Calculated properties

beta-CdUO₄, neutral O monovacancy (V_O) (3-fold site), periodic cell with 24 atoms by PBEsol+SOC (remark: doubtful: the moment doesn't fit the electron count, so bands are partly filled on this k-mesh) → net spin magnetic moment per cell 1.66 Bohr magnetons, largest atomic spin magnetic moment 0.664 Bohr magnetons, highest atom-resolved orbital moment m_L in absolute value 0.701 Bohr magnetons
PdAu [Pmma], neutral Pd vacancy, 32-atom cell, Au-rich by PET-OMAD-S (machine-learned potential) → formation energy E_f 1.04 eV
TiAl5 [Cmmm], neutral H interstitial, 36-atom cell, Al-rich by PBEsol → formation energy E_f 0.30 eV
(100) Ga₂Co₅Mn surface [I4/mmm, #139], slab thickness = 10.0 Å by r2SCAN → specific surface energy 1.90 J m⁻²
(110) AgCsS₃ surface [C2/c, #15], slab thickness = 10.3 Å by r2SCAN → average distance from each atom to its closest neighbor 2.432 Å, geometric slab thickness excluding atomic radii 10.45 Å, shortest interatomic contact 2.077 Å
KYbS2, (11-20) film, about 8 Å thick by r2SCAN (remark: 4f levels left out) → electron affinity 2.00 eV
Ca4BiTe2I [I4/mmm], Ge substituting for Bi, 1 in 4 by r2SCAN → net spin magnetic moment per cell 1 Bohr magnetons, largest atomic spin magnetic moment 0.386 Bohr magnetons
TeSO4 [Cc] by HSE06 → cell length a 7.833 Å, b lattice parameter 12.44 Å, unit cell dimension c 4.517 Å
MoNCl₃ [P-1, #2], neutral Cl monovacancy (V_Cl) (site 4 of 6), periodic cell with 40 atoms by rVV10 (remark: doubtful: the result may have an error that comes from the set-up or the analysis) → largest atomic spin magnetic moment 0.193 Bohr magnetons
Ti3MoCu2 [P4/mmm], (110) surface, 8.9 Å film by vdW-DF3-opt1 → DOS near E_F (about ±0.2 eV) 1.193 states/eV per atom
NbCaO₃ [R3c, #161] by r²SCAN+D3(BJ)-ATM → formation energy per atom -3.07 eV atom⁻¹
Ti₄C₃Bi [P6₃/mmc, #194], Hf-on-Ti substitution (Hf_Ti) (6-fold site), dopant: Hf, 3.12% by r²SCAN+SOC → DOS near E_F (about ±0.4 eV) 0.471 states/eV per atom
Cs2PbSbH [P21/m], (010) surface, 7.0 Å film by HISS → ionization potential 3.43 eV
(10-10) IrLa surface [P6₃/mmc, #194], slab thickness = 3.8 Å by r²SCAN+SOC → E_vac − E_F 2.11 eV
Zn₃Pt [Pm-3m, #221], neutral interstitial O atom (Oᵢ), platinum-rich, 32 atoms/cell by r2SCAN (remark: doubtful) → formation energy E_f -1.67 eV
(100) Cu₂Ni₇La₃ surface [C2/m, #12], slab thickness = 12.3 Å by PBEsol → DOS near E_F (about ±0.2 eV) 0.665 states/eV per atom